{"formula": "Tl4PbTe3", "sg": "I4/mcm, no. 140", "case": "Cl_Te (8-fold site), substitution level 1/12", "xc": "r2SCAN+rVV10", "remark": "doubtful: it includes the strain energy of another functional's geometry", "energy of substitution [eV]": -0.6}
{"formula": "Ge", "sg": "R-3m, no. 166", "xc": "HSE06", "remark": "doubtful: the k-mesh, or the interpolation on it, may be too coarse", "density of electronic states g(E) within roughly 0.4 eV on either side of the Fermi level [states/eV per atom]": 0.306}
{"formula": "Zr3SnTe8", "sg": "P6_3mc, no. 186", "case": "neutral Ar_i, 24-atom supercell, elemental reference states", "xc": "optB88-vdW", "remark": "doubtful: it includes the strain energy of another functional's geometry", "formation energy E_f [eV]": 1.6}
{"formula": "Zr3Se4Te2", "sg": "C2/m", "case": "sheet, 2 layers", "xc": "HSE06+D3(BJ)", "E_vac − E_CBM [eV]": 5.0}
{"formula": "Ba3Sr3Au4Zn4As8", "sg": "C2/m, no. 12", "xc": "PBEsol", "average volume per atom [Å^3/atom]": 24}
{"formula": "ZrTi2PdO", "sg": "I4/mcm, no. 140", "xc": "OFR2", "density of electronic states g(E) within roughly 0.4 eV on either side of the Fermi level [states/eV per atom]": 0.799}
{"formula": "Zr8N2O (010)", "sg": "C2/m, no. 12", "case": "11.5 Å thick", "xc": "HSE06", "WF [eV]": 2.9}
{"formula": "Sc3CoIn3Ge2", "sg": "P31m, no. 157", "case": "Al_Ge, substitution level 1/6", "xc": "r²SCAN", "density of electronic states g(E) within roughly 0.4 eV on either side of the Fermi level [states/eV per atom]": 0.367}
{"formula": "Sr2AlBiO6", "sg": "P2_1/c, no. 14", "xc": "HSE06", "calculated largest gap near E_F [eV]": 2.780, "calculated occupied-unoccupied gap [eV]": 2.569}
{"formula": "ZrGe3O8", "sg": "P2, no. 3", "xc": "HSE06", "electron band mass [mₑ]": 0.38}
{"formula": "Ti2VC2", "sg": "C2/m", "case": "(001) surface, 22.1 Å film", "xc": "PBEsol", "WF [eV]": 3.1}
{"formula": "Be2Cl3I", "sg": "Cm", "case": "Ga substituting for Be, 1 in 12", "xc": "HISS", "calculated largest gap near E_F [eV]": 2.639, "calculated occupied-unoccupied gap [eV]": 1.772, "total magnetic moment per cell [μB]": 1, "maximum local spin moment [μB]": 0.336}
{"formula": "Ti6C3S2", "sg": "C2/m, no. 12", "xc": "PBEsol", "ΔH_f [eV atom⁻¹]": -1.2}
{"formula": "Sc5Co2In4 (100)", "sg": "Pbam, no. 55", "case": "7.5 Å thick", "xc": "HSE06", "calculated energy gap [eV]": 0.0}
{"formula": "LaNiGe (100)", "sg": "P4/nmm, no. 129", "case": "4.2 Å thick", "xc": "BLYP", "WF [eV]": 1.9}
{"formula": "TiPd2SiGe", "sg": "I4mm", "xc": "r²SCAN", "density ρ [g/cm³]": 7.588, "mean nearest-neighbour (NN) spacing [Å]": 2.459, "mean nearest-neighbour (NN) distance of palladium for a coordination number of 8 [Å]": 2.593}
{"formula": "InAl2As2Sb", "sg": "P3m1, no. 156", "case": "Sn_As (site 3 of 4), substitution level 1/12", "xc": "HSE06", "calculated largest gap near E_F [eV]": 0.516, "calculated occupied-unoccupied gap [eV]": 0.000}
{"formula": "FeW7B4", "sg": "Imma, no. 74", "case": "middle dopant–dopant configuration", "xc": "HSE06", "remark": "doubtful: it includes the strain energy of another functional's geometry", "pair interaction energy (negative = attractive) [eV]": 0.150}
{"formula": "PtCu4", "sg": "I4/mmm, no. 139", "xc": "SG4", "remark": "doubtful: it includes the strain energy of another functional's geometry", "ΔH_f [eV atom⁻¹]": -0.1}
{"formula": "BeCN2 (100)", "sg": "I-4m2, no. 119", "case": "11.8 Å thick", "xc": "HISS", "calculated E_g^dir [eV]": 6.076}
{"formula": "Hf2ZrO", "sg": "Pnna, no. 52", "xc": "r²SCAN", "a-axis length [Å]": 5.558, "b [Å]": 5.138, "c-axis lattice parameter [Å]": 9.788, "density ρ [g/cm³]": 11.03, "mean nearest-neighbour (NN) spacing [Å]": 2.272, "minimum interatomic distance [Å]": 2.259}
{"formula": "CuBi3O6", "sg": "P2/m, no. 10", "xc": "mBJ", "calculated largest gap near E_F [eV]": 1.139, "calculated occupied-unoccupied gap [eV]": 1.088}
{"formula": "CoSn2", "sg": "I4/mcm, no. 140", "case": "Ti_Sn, substitution level 1/16", "xc": "SevenNet-l3i5 (machine-learned potential)", "energy of substitution [eV]": -0.9}
{"formula": "BaHfAs2", "sg": "R-3m, no. 166", "case": "neutral Hf_Ba, supercell size: 28 atoms", "xc": "r²SCAN", "average nearest-neighbor outward relaxation at the defect site [Å]": -0.139, "displacement d_max of the most displaced host atom [Å]": 0.148}